First-principles data

r2SCAN+rVV10 run on CaRe3(OH)3S4·3H2O (P-3) finished: E(VB) − E(VB−1) = 0.00 eV
r2SCAN run on H8 K2 N4 Zn1 (P-1, no. 2) finished: distance to the convex hull = 0.0 meV atom⁻¹, cohesive energy (E_coh) = 3.15 eV/atom, density = 2.05 g/cm3 [experiment: density 1.98 g/cm³ (single crystal, measured density)]
r2SCAN run on intermetallic Ti3NbSn2 (Cmmm, no. 65) finished: magnetization M = 0.1 Bohr magnetons per atom
r2SCAN run on ordered Mg1.5Cd1.5Rh (P-62m, no. 189) finished: reflectance dip wavelength = 450 nm, reflectance at the dip = 53 %